Simulation summary

A sheet of InS was studied in HSE06@PBE, where its theoretical smallest direct gap equals 2.854 eV.